## amorphous oxide of In and Zn in the atomic ratio 1:5, Zn atom (bonded to 5 O at 1.97 to 2.40 Å), defect-free, quenched sample 2
r2SCAN results
remark: such values missed their lab check; a learned potential made the glass
C_Q(⁶⁷Zn): 9.4 MHz
asymmetry ηQ of the quadrupole coupling tensor: 0.69

## gas-phase ion-pair formation e⁻ + SnMe3(vinyl) → SnMe3⁺ + C2H3⁻ + e⁻
PBE0-D3(BJ)//ωB97X-D3(BJ) results
remark: not checked against measurements
thermodynamic threshold energy at 0 K: 8.97 eV

## the gas-phase dissociation MoMeCl3 → MoCl3 + CH3
PBE0-D3(BJ)//ωB97X-D3(BJ) results
remark: not checked against measurements
bond strength (BDE, 0 K): 2.26 eV

## TiI4* → TiI3* + I* on N/Ti-terminated TiN(100)
harmonic transition-state theory on rev-vdW-DF2 results
remark: this method missed its lab check on barriers; an adsorbed state has a lower form, perhaps behind a barrier; DFT didn't follow the whole path
log₁₀ of the forward rate constant kf (s⁻¹) at 200 °C: 11.7
log₁₀ of the forward rate constant kf (s⁻¹) at 300 °C: 11.8
log₁₀ of the forward rate constant kf (s⁻¹) at 400 °C: 11.8

## clean W(110), ordered monolayer of the phosphonic acid C6H6F9O3P (R-PO(OH)2 → RPO3H* + ½ H2, R = 1H,1H,2H,2H-perfluorohexyl)
rev-vdW-DF2 results
remark: not checked against measurements; a small difference, which magnifies errors
energy change per molecule added on taking the packing density from 2.36 to 2.83 per nm² (negative if energy is released): -3.1 eV
energy change per molecule added on taking the packing density from 2.83 to 3.54 per nm² (negative if energy is released): -3.3 eV

## shorted MFM stack of VN(110)/o-Hf0.5Zr0.5O2(001) (Pca21)/VN(110), 8 cation planes thick, ordered alloy, rock-salt VN strained to fit the film, single domain, polarization counted from cubic fluorite
r²SCAN+rVV10 results
remark: not checked against measurements; the electrode is strained by up to 6.4%; an electrode reconstructed; an interface reacted
out-of-plane electric field in the film (negative when opposite to the polarization): -1.9 MV/cm

## neutral Rb atom interacting with a neutral Zr atom in vacuum, lowest electronic state found, relative to the separate atoms
scalar-relativistic LDA results
remark: not checked against measurements
interaction potential at an internuclear distance of 0.3 Å: 9274.9 eV
interaction potential at an internuclear distance of 0.35 Å: 6180.9 eV
interaction potential at an internuclear distance of 0.4 Å: 4321.0 eV
interaction potential at an internuclear distance of 0.45 Å: 3157.8 eV
interaction potential at an internuclear distance of 0.5 Å: 2274.5 eV
interaction potential at an internuclear distance of 0.6 Å: 1227.9 eV

## non-polar orthorhombic (Pbcn) Hf0.5Zr0.5O2 with Nb on 12.5% of the cation sites and N on 6.25% of the anion sites, stress-free, one quasi-random Hf14Zr14Nb4O60N4 cell
r2SCAN results
remark: not checked against measurements
energy above the polar orthorhombic phase (Pca2_1): 30.4 meV per formula unit

## clean (001) surface of monoclinic HfO2, ordered monolayer of the amine C8H19N (R-NH2 → RNH2*, R = octyl), 3.79 molecules per nm², 1 per cell
rev-vdW-DF2 results
n(gauche) for the tail bonds: 0 per cell
mean molecule–substrate bond count: 1 per molecule
bond distance between the adsorbate N and the surface Hf: 2.34 Å

## hexafluorobutadiene adsorbed on a free monolayer of MoS2, with one top S in 16 missing, coverage 0.72 per nm², intact
HSE06-D3//r²SCAN+rVV10 results
remark: not checked against measurements
electronic adsorption energy ΔE_ads, exothermic negative: -0.51 eV

## bare Si(100), with buckled dimers (p(2×2)), C atom (bonded to 3 H and C; C-C 1.53 Å; one of 2 alike) of intact adsorbed GaEt3, coverage 0.85 per nm²
PBEsol ΔSCF on r²SCAN+rVV10 geometries results
remark: not checked against measurements; at best metastable, as a reacted form is lower
C 1s core-level shift with respect to C bound to 3 H and one C in gas-phase triethylgallium: -1.44 eV

## WF6 + Al(CH3)2Cl → WClF5 + Al(CH3)2F TS (ligand exchange, gas phase), singlet path, step 1 of 2
ωB97X-D3(BJ) results
tungsten–fluorine distance for the bond that the reaction cleaves: 1.94 Å
W-F Mayer bond order (bond broken by the reaction): 0.70
aluminum–chlorine distance for the bond that the reaction cleaves: 2.17 Å
Al-Cl Mayer bond order (bond broken by the reaction): 0.91
r_W–Cl (bond formed during the reaction): 3.35 Å
Mayer bond order of the W–Cl bond formed in the reaction: 0.21